DFT results

* amorphous Si3N4 with 4.3 NH2 and 4.3 NH per nm², HfCl4 adsorbed on a full inhibitor layer of butyltrihydroxysilane (bound by Si(nBu)(OH)3 + NH2* → SiC4H11O3* + NH3; 3.4 per nm²), 1.16 nm² cell: rev-vdW-DF2//r²SCAN+rVV10 (remark: not checked against measurements; includes a rearrangement of the surface; it binds more strongly between the inhibitors; one patch of a glass that a learned potential made; the slab has a lower form) molecular adsorption energy (negative if bound) -0.72 eV
* amorphous TiO2 with 4.1 OH per nm², dichlorobis(cyclopentadienyl)hafnium adsorbed, 1.46 nm² cell: ωB97M-V//r²SCAN+rVV10 (remark: not checked against measurements; one patch of a glass that a learned potential made) molecular adsorption energy (negative if bound) -1.52 eV
* bare W(110) slab, (cyclopentadienyl)tris(dimethylamido)hafnium adsorbed on a full inhibitor layer of isopropanol (bound by iPrOH → C3H7O* + ½ H2; 4.0 per nm²), 1.48 nm² cell: optB88-vdW//r²SCAN+rVV10 (remark: not checked against measurements) molecular adsorption energy (negative if bound) -0.95 eV
* amorphous SiO2 with 4.1 OH/nm², MoO2Cl2 adsorbed on a full inhibitor layer of pinacolborane (bound by HBpin + H* → BC6H12O2* + H2; 2.8 per nm²), less one molecule per cell,, 1.45 nm² cell: HSE06-D3(BJ)//r²SCAN+rVV10 (remark: not checked against measurements; one patch of a glass that a learned potential made; the slab has a lower form) molecular adsorption energy (negative if bound) -0.77 eV
* bare Mo(110), triethylaluminium adsorbed on a full inhibitor layer of butanethiol (bound by BuSH → C4H9S* + ½ H2; 5.9 per nm²), less one molecule per cell,, 1.54 nm² cell: rev-vdW-DF2//r²SCAN+rVV10 (remark: not checked against measurements) molecular adsorption energy (negative if bound) -0.53 eV
* bare TiN(100), (cyclopentadienyl)tris(dimethylamido)hafnium adsorbed, 1.16 nm² cell: optB88-vdW//r²SCAN+rVV10 (remark: not checked against measurements; crowded by its periodic images) molecular adsorption energy (negative if bound) -1.96 eV
* clean a-HfO2 surface, MoCl5 adsorbed on a full inhibitor layer of (dimethylamino)trimethylsilane (bound by SiMe3(NMe2) → SiC3H9* + C2H6N*; 0.8 per nm²), 1.19 nm² cell: HSE06-D3(BJ)//r²SCAN+rVV10 (remark: not checked against measurements; includes a rearrangement of the surface; one patch of a glass that a learned potential made) molecular adsorption energy (negative if bound) -3.54 eV
* amorphous Al2O3 with 7.2 OH per nm², trimethylaluminium adsorbed on a full inhibitor layer of acetic acid (bound by AcOH + OH* → C2H3O2* + H2O; 5.4 per nm²), 1.11 nm² cell: ωB97M-V//r²SCAN+rVV10 (remark: not checked against measurements; one patch of a glass that a learned potential made; the reference layer relaxed to a lower form; the slab has a lower form) molecular adsorption energy (negative if bound) -1.35 eV
* amorphous Ta2O5 with 4.7 OH/nm², bis(ethylcyclopentadienyl)ruthenium adsorbed on a full inhibitor layer of ethanol (bound by EtOH + OH* → C2H5O* + H2O; 4.7 per nm²), less one molecule per cell,, 1.27 nm² cell: r²SCAN+rVV10 (remark: not checked against measurements; one patch of a glass that a learned potential made; the slab has a lower form) molecular adsorption energy (negative if bound) -0.86 eV
* bare (100)-oriented Ge surface reconstructed into a p(2×2) pattern of tilted dimers, SiCl4 adsorbed, 1.28 nm² cell: r²SCAN+rVV10 molecular adsorption energy (negative if bound) -0.44 eV
* hydroxylated monoclinic ZrO2(-111) facet bearing 4.5 bridging OH groups per square nanometer, tetrakis(dimethylamido)hafnium adsorbed on a full inhibitor layer of butylphosphonic acid (bound by BuPO3H2 + OH* → PC4H10O3* + H2O; 4.5 per nm²), 1.33 nm² cell: optB88-vdW//r²SCAN+rVV10 (remark: not checked against measurements; the reference layer relaxed to a lower form) molecular adsorption energy (negative if bound) -1.00 eV
* bare Cu(111), tetrakis(dimethylamido)zirconium adsorbed on a full inhibitor layer of butanethiol (bound by BuSH → C4H9S* + ½ H2; 6.1 per nm²), 1.48 nm² cell: optB88-vdW//r²SCAN+rVV10 (remark: not checked against measurements) molecular adsorption energy (negative if bound) -0.68 eV
* amorphous WO3 with an OH density of 4.1 nm⁻², as a model of native W oxide, bis(ethylcyclopentadienyl)ruthenium adsorbed on a full inhibitor layer of trimethoxy(propyl)silane (bound by Si(nPr)(OMe)3 + H* → SiC5H13O2* + CH4O; 2.0 per nm²), less one molecule per cell,, 1.46 nm² cell: r²SCAN+rVV10 (remark: not checked against measurements; one patch of a glass that a learned potential made) molecular adsorption energy (negative if bound) -1.04 eV
* bare Ru(0001) slab, (2,4-dimethylpentadienyl)(ethylcyclopentadienyl)ruthenium adsorbed on a full inhibitor layer of 3-hexyne (bound by hexyne → C6H9* + ½ H2; 3.2 per nm²), 1.57 nm² cell: optB88-vdW//r²SCAN+rVV10 (remark: not checked against measurements) molecular adsorption energy (negative if bound) -0.88 eV
* native oxide of molybdenum, modeled as amorphous MoO3 with 4.1 OH per nm², tetrakis(dimethylamido)molybdenum adsorbed, 1.46 nm² cell: rev-vdW-DF2//r²SCAN+rVV10 (remark: not checked against measurements; one patch of a glass that a learned potential made) molecular adsorption energy (negative if bound) -3.16 eV
* amorphous InGaZnO4 with 6.9 OH/nm², MoO2Cl2 adsorbed on a full inhibitor layer of (dimethylamino)trimethylsilane (bound by SiMe3(NMe2) + H* → SiC3H9* + C2H7N; 3.4 per nm²), 1.16 nm² cell: HSE06-D3(BJ)//r²SCAN+rVV10 (remark: not checked against measurements; one patch of a glass that a learned potential made; the slab has a lower form) molecular adsorption energy (negative if bound) -0.42 eV
* amorphous RuO2 film on Ru(0001) bearing 3.8 OH/nm² (model of the native oxide on Ru), pyridine adsorbed, 1.57 nm² cell: optB88-vdW//r²SCAN+rVV10 (remark: not checked against measurements; includes a rearrangement of the surface; its electronic state is in doubt; one patch of a glass that a learned potential made) molecular adsorption energy (negative if bound) -1.50 eV
* bare Pt(111) slab, MoOF4 adsorbed, 1.07 nm² cell: r²SCAN+rVV10 (remark: its electronic state is in doubt) molecular adsorption energy (negative if bound) -0.67 eV